DFT results

## CdSiN2 in Pna21
an optimally tuned hybrid with spin-orbit coupling results
calculated band gap: 3.23 eV